formula, symmetry, case, method, remark, result
isolated slab of 4 cation layers cleaved from bulk rutile SnO2 (P42/mnm) along the (110) plane, -, "uncapped, biaxial strain: -2%", r²SCAN+rVV10, this method missed its lab check, "interlayer relaxation between cation layers 1 and 2 relative to the bulk (numbered from the surface, averaged over both faces) 0.9 %; interlayer relaxation between cation layers 2 and 3 relative to the bulk (numbered from the surface, averaged over both faces) 0.1 %"
TaGa3, #139, DFT-r2SCAN optimised crystal structure, r²SCAN with spin–orbit coupling + Boltzmann transport with a constant mean free path, not checked against measurements, "three-axis-averaged transverse orbital Δρ/ρ(0) at Bℓ = 100 T nm (ℓ the mean free path) 3.5 %; three-axis-averaged transverse orbital Δρ/ρ(0) at Bℓ = 1000 T nm (ℓ the mean free path) 120 %; longitudinal Lorentz-force magnetoresistance Δρ/ρ0 (three-axis mean, B × mean free path = 100 T nm) 1.2 %; longitudinal Lorentz-force magnetoresistance Δρ/ρ0 (three-axis mean, B × mean free path = 1000 T nm) 16 %"
"Mo(110), with half a layer of O in threefold hollows (2×1)", -, "C atom (bonded to H, C and N; one of 2 alike) of intact adsorbed imidazole, coverage 0.89 per nm²", PBEsol ΔSCF on r²SCAN+rVV10 geometries, "not checked against measurements; at best metastable, as a reacted form is lower", "core-level C 1s binding-energy shift (relative to C bonded to H, C and N in gaseous imidazole, 1.37 and 1.37 Å from its heavy neighbours, after adding the adsorbate-free surface's work function) -0.20 eV"
net deposition reaction PtF6 (g) + 5⁄2 SiH3N(CH3)2 (g) -> PtSi (s) + 3⁄2 SiF4 (g) + 5⁄2 HN(CH3)2 (g) + 5⁄2 H2 (g), -, -, optB88-vdW//rev-vdW-DF2, "this method missed its lab check, putting depositions too far uphill", reaction energy without zero-point or thermal corrections -16.90 eV; reaction Gibbs energy at 200 °C with all gaseous species at partial pressures of 1 bar -18.32 eV; reaction Gibbs energy at 300 °C with all gaseous species at partial pressures of 1 bar -18.63 eV; reaction Gibbs energy at 400 °C with all gaseous species at partial pressures of 1 bar -18.94 eV
a-In-Ga-O (cation ratio In:Ga = 1:2), -, "In atom (neighbours O at 2.08, 2.09, 2.21, 2.27, 2.27 and 2.41 Å; nearest metal Ga at 3.09 Å; 4.67 Å from the defect) at an O vacancy (charge +1; the missing O was bonded to 1 In and 2 Ga; nearest metals In at 2.1 Å, Ga at 2.3 Å, Ga at 2.4 Å, In at 3.1 Å and Ga at 3.5 Å)", HSE06 on r²SCAN geometries, not checked against measurements; a learned potential made the glass; this method's Ga and In couplings were 30 to 70% too small in two measured radicals; the isotropic part lacks core polarization; this form is never the stable one in HSE06, A_iso(¹¹⁵In) 78.8 MHz; ¹¹⁵In hyperfine interaction along the principal axis of weakest coupling 77.4 MHz; intermediate-magnitude principal value of the ¹¹⁵In hyperfine tensor 77.9 MHz; ¹¹⁵In hyperfine coupling tensor principal component (largest in magnitude) 81.1 MHz
short-circuited Mo(110)/Hf0.5Zr0.5O2(001)/Mo(110) capacitor with a polar Pca2_1 film, -, "8 cation planes thick, ordered alloy, bcc Mo strained to fit the film, abrupt single-domain model, polarization counted from cubic fluorite, polarized from bottom to top, with one O vacancy between cation planes 3 and 4 from the bottom, on a site that is threefold in the bulk, one per 79 Å², neutral cell", r²SCAN+rVV10, not checked against measurements; the defect is spread over several sites, shortest vacancy–Zr distance after geometry optimization 2.32 Å; shortest vacancy–O distance after geometry optimization 1.53 Å; shortest vacancy–Hf distance after geometry optimization 2.25 Å
acid attack by aqueous H3O⁺ that hydrolyzes the Si-O bond of the Si oxynitride model cluster Si(NH2)(OH)2-OSiH3, -, "3 additional explicit water molecules, 1 M etchant, associative mechanism", ωB97M-V/SMD//B3LYP-D4, this method missed its lab check, "ΔG_TS4 relative to the sum of the isolated reactants (Si-O scission, T = 25 °C) 22.6 kJ mol⁻¹; Gibbs free energy of the product complex relative to the separated reactants at 25 °C 11.9 kJ mol⁻¹"
nitrided SiO2 on Si(001), -, O atom (bonded to 2 Si at 1.63 to 1.65 Å with an angle of 122°; 5.6 Å into the amorphous SiO2 from the interface) in a stack, HSE06 ΔSCF, atoms' shifts narrowly missed their lab check; one small model of the interface, ΔBE(O 1s) vs. the amorphous SiO2 interior mean -0.03 eV
α-cristobalite SiO2(101) with a surface OCH3 density of 4.9 nm⁻², -, surface O atom (bonded to C and Si; 0.8 Å below the surface's top heavy atom; one of 4 alike), PBEsol ΔSCF on r²SCAN+rVV10 geometries, "its lab check passed, but had no case like this", "O 1s CEBE (vs. vacuum, calibrated to one measured line) 537.14 eV; ΔEB(O 1s) relative to the substrate line 0.27 eV"
low-density a-InGaZnO4 (ρ = 5.53 g/cm³), -, "O atom (bonded to 1 In, 1 Ga and 1 Zn; 2.44 Å from the defect) at an O vacancy holding one H (charge -1; as H on metal; the missing O was bonded to 1 In and 2 Ga; nearest metals Ga at 1.6 Å, In at 2.3 Å, Ga at 2.6 Å, Zn at 3.5 Å and Ga at 3.5 Å)", LAK on r²SCAN geometries, "such values missed their lab check; a learned potential made the glass; metals trap two of the electrons, and in HSE06 such forms are almost never as stable as charge +1; includes a lasting rearrangement of the glass", electric quadrupole coupling constant C_Q of the O-17 nucleus 4.80 MHz
"W (110), bare", -, "tetrakis(dimethylamido)hafnium adsorbed on a full inhibitor layer of 1-hexyne (bound by BuCCH → C6H9* + ½ H2; 5.4 per nm²), lateral cell area: 1.48 nm²", transition-state theory on r²SCAN+rVV10, not checked against measurements; with estimated vibrations, "150 °C rate constant for desorption as the intact molecule, as log10(k/s⁻¹) 12.5"
α-Al2O3, #167, "Si_Al–V_Al, lowest-energy configuration for each charge state", HSE06, not checked against measurements, (-/2-) defect level above the top of the valence band 1.58 eV; linear pressure coefficient of ε(-1/-2) − E_VBM 5 meV/GPa; pressure coefficient of EC − ε(-1/-2) 47 meV/GPa
gas-phase negative ion formation via e⁻ + SnCl3 → SnCl2⁻ + Cl, -, -, B2GP-PLYP-D3(BJ)//ωB97X-D3(BJ), not checked against measurements, reaction threshold energy from thermochemistry at 0 K 0.18 eV
bare Cu(111), -, "reaction [CH3O3S]* + Ru(tmm)(CO)3 → [CH3O3S]Ru(tmm)(CO)2* + CO (Ru(tmm)(CO)3 = tricarbonyl(trimethylenemethane)ruthenium) at a full inhibitor layer of methanesulfonic acid (bound by MeSO3H → CH3SO3* + ½ H2; 5.4 per nm²), less one molecule per cell,, 1.48 nm² cell", r²SCAN+rVV10, the reference layer relaxed to a lower form, QTAIM charge of the reacting O atom at the transition state -1.39 e; QTAIM charge of the reacting Ru atom at the transition state 0.88 e; QTAIM charge of the reacting C atom at the transition state 1.15 e
amorphous oxide with a metal composition of In:Ga:Zn = 4:1:1, -, "O atom (bonded to 3 In and 1 Zn; 3.83 Å from the defect) at an O vacancy holding two H (charge +2; as one H on metal and a hydroxyl; the missing O was bonded to 2 In, 1 Ga and 1 Zn; nearest metals In at 1.6 Å, Ga at 2.4 Å, In at 2.5 Å, Zn at 2.8 Å and In at 3.7 Å)", r2SCAN, "not checked against measurements; a learned potential made the glass; without the cell's charged background, about 0.2 eV higher per unit of positive charge; with the core hole its sign may differ", initial-state O 1s core-level binding energy shift relative to the O average in the defect-free film 0.08 eV; initial-state O 1s core-level binding energy shift relative to the same atom in the defect-free structure 0.00 eV
OH-terminated amorphous HfO2 (6.7 OH nm⁻²), -, "tetrakis(dimethylamido)hafnium adsorbed on a full inhibitor layer of pyrrole (bound by pyrrole + OH* → C4H4N* + H2O; 3.3 per nm²), less one molecule per cell,, lateral cell area: 1.19 nm²", transition-state theory on rev-vdW-DF2//r²SCAN+rVV10, not checked against measurements; one patch of a glass that a learned potential made; with estimated vibrations, "Arrhenius desorption activation energy of the intact molecule at 250 °C 0.80 eV; 150 °C rate constant for desorption as the intact molecule, as log10(k/s⁻¹) 9.5; 250 °C rate constant for desorption as the intact molecule, as log10(k/s⁻¹) 11.4; 350 °C rate constant for desorption as the intact molecule, as log10(k/s⁻¹) 12.6"